First-principles data

HSE06 gives Au$_5$NiSb (space group P4/mmm) a B$_0$ of 116 GPa. AM05 predicts that Co$_4$NiCu$_3$ (space group R$\bar{3}$m) has a density of states within about 0.2 eV of the Fermi energy of 1.112 states/eV per atom, a spin polarization ratio near the Fermi energy of -72.83 % and a largest single-site spin moment (m$_{max}$) of 1.637 Bohr magnetons. MACE-MPA-0 (machine-learned potential) gives In2Ge3S3Te3 (space group R3m) (remark: doubtful: it includes the strain energy of another functional's geometry) a formation enthalpy of -0.21 eV atom⁻¹. r2SCAN+D3(BJ)-ATM predicts that C$_6$H$_2$B$_2$F$_2$Se$_4$ (space group P$\bar{1}$) (remark: doubtful) has a direction-averaged hole mass m$_h$ (harmonic mean) of 1.915 m0. PET-OMAD-S (machine-learned potential) predicts that AgSn2InTe4 (space group P2/m) has a B$_0$ of 51 GPa. GGA-PBEsol predicts that W$_2$CoNiSi$_2$ (space group R$\bar{3}$m) (remark: without LO-TO splitting) has an ω$_{max}$(Γ) of 311 1/cm. MACE-MPA-0 (machine-learned potential) predicts that Ir$_7$Al$_3$ (space group C2/m) has a modulus of rigidity (Hill average) of 101.6 GPa, a VRH Young's modulus of 274.3 GPa, a ν (Hill average) of 0.350, a polycrystalline longitudinal sound velocity of 5.133 km s⁻¹, a polycrystalline transverse sound velocity of 2.468 km s⁻¹ and a Debye temperature (elastic) of 341.1 K. TASK predicts that NiCu5Pd3 (space group Imm2) has a density of states within about 0.2 eV of the Fermi energy of 0.546 states/eV per atom. GGA-PBEsol gives ordered Sb$_{1.5}$PAs$_{1.5}$Ga (space group Cm) a ρ$_{calc}$ of 5.096 g/cc, a mean nearest-neighbour (NN) spacing of 2.487 Å, a lattice parameter a of 12.36 Å, a b of 3.890 Å, a c-axis length of 12.33 Å and a lattice angle β of the conventional cell of 119.5 °. HSE06 predicts that TiNi5 (space group P63/mmc) (remark: doubtful: it includes the strain energy of another functional's geometry) has an energy per atom referenced to the Cmmm structure of 162.7 meV/atom. mBEEF predicts that MgLaNi$_2$As$_2$ (space group P$\bar{3}$m1) has a formation enthalpy of -0.87 eV atom⁻¹. PBEsol+DMFT gives Sc6Co3AsP2 (space group C2) a maximum long-time d-shell magnetic moment in the paramagnetic phase of 0.255 Bohr magnetons, a largest instantaneous d-shell magnetic moment of 1.432 Bohr magnetons and a quasiparticle mass enhancement of 1.288. r²SCAN gives Pt$_2$Zn$_4$GaSi (space group P$\bar{6}$m2) a density of states within about 0.4 eV of the Fermi energy of 0.157 states/eV per atom. HSEsol predicts that SrCu$_6$F$_8$ (space group R$\bar{3}$) has a calculated direct band gap of 1.882 eV. HSE06 predicts that Pb2SeS3 (space group Pma2) has a calculated bandgap of 0.51 eV. HSE12s predicts that FePt$_3$ (space group I4/mmm) has a density of states within about 0.2 eV of the Fermi energy of 0.528 states/eV per atom, a spin polarization ratio near the Fermi energy of -46.66 % and a largest single-site spin moment (m$_{max}$) of 3.908 Bohr magnetons. Measurements on FePt3 (Pm-3m) find an ordered moment of 3.3 μB (for Fe). BEEF-vdW predicts that Bi$_8$Te$_3$ (space group R$\bar{3}$m) (under 2 GPa pressure) has a mean atomic volume of 35.6 Å3/atom. HSE06 predicts that ordered NaZnAs$_{0.5}$P$_{0.5}$ (space group P$\bar{4}$m2) has a mean atomic volume of 19.8 Å3/atom. GGA-PBEsol gives MnFeZn$_4$ (space group Immm) (+3.38% [100]/[001] shear strain) a magnetic moment of 0.86 μB/atom. r²SCAN gives Ta$_2$O$_5$ (space group Cmmm) (+1.8% [001]/[100] shear strain) an elastic strain energy of 0.941 meV/atom and a τ of 1.216 GPa. r²SCAN gives Fe2Al3 (space group I4/mmm) (remark: doubtful) a density of states within about 0.2 eV of the Fermi energy of 0.841 states/eV per atom. LDA predicts that Ag$_8$Ni (space group I4/mmm) has a mean atomic volume of 15.4 Å3/atom. GGA-PBEsol predicts that W5Ag3 (space group C2/m) has a density of states within about 0.2 eV of the Fermi energy of 0.711 states/eV per atom. HSE06+D3 predicts that N (space group P6$_3$/mmc) ((0001)-plane biaxial strain: -2%) has an effective mass of electrons of 1.51 m0. HSEsol gives CsKCu2C4 (space group P4/mmm) a calculated bandgap of 3.00 eV. N12 predicts that ZrAgGe (space group P4/nmm) has a spectral reflectance at 589 nm of 47.24 %, an optical constant n at 589 nm of 3.533, an extinction coefficient k at 589 nm of 2.497, an optical constant n at 193 nm of 1.537 and an extinction coefficient k at 193 nm of 2.389. HSE06 predicts that BaMn2Sn2 (space group I4/mmm) has a mean atomic volume of 27.4 Å3/atom. GGA-PBEsol predicts that Sc$_5$MnPd$_4$ (space group P4/mmm) (magnetic moments reversed on every other (100) plane) has a mean atomic volume of 17.0 Å3/atom. GGA-PBEsol gives W$_3$Co$_2$Al$_3$ (space group P$\bar{6}$2m) an elastic tensor component C$_{33}$ of 419.9 GPa, an elastic tensor component C$_{44}$ of 97.26 GPa, a ν (Hill average) of 0.353, a polycrystalline longitudinal sound velocity of 5.229 km s⁻¹, a polycrystalline transverse sound velocity of 2.493 km s⁻¹ and a Debye temperature (elastic) of 345.4 K. GGA-PBEsol predicts that HfSnO4 (space group Pm) (remark: doubtful: the cells may differ in a second way, such as a distortion that only some of them made, so their differences needn't come from the stated change) has a B$_0$ of 144 GPa. HSE06+D3(BJ) gives NbMo$_3$Se$_6$Te$_2$ (space group P3m1) (remark: doubtful: the average over energy may be far from the value at the Fermi level itself, and can even change the other way) a density of states within about 0.4 eV of the Fermi energy of 0.198 states/eV per atom. GGA-PBEsol predicts that MoCr$_5$AlGa (space group Pmm2) ((001)-plane biaxial strain: -2.4%) has a mean atomic volume of 11.9 Å3/atom.